First-principles data

Compound  System  Functional  Net spin on the atom (in its Voronoi cell) [electrons]
baddeleyite-type HfO2  Os_{Hf}, charge 0, spin 1, about C1 symmetry, nucleus: Hf with 7 O at 2.04 to 2.29 Å, 3.35 Å from the atom with the most spin, mean of 2 alike  DD-PBE0 on HSE06 geometries  0.002